Crystal & Symmetry & Theory & Elastic constant C44 [GPa] & Poisson's ratio (Hill average) & Longitudinal speed of sound in a polycrystal [km/s] & Transverse speed of sound in a polycrystal [km/s] & Elastic Debye temperature [K] \\
\hline
Ba2HfTaO6 & P4/mmm & MACE-MPA-0 (machine-learned potential) & 69.00 & 0.282 & 5.551 & 3.060 & 416.1 \\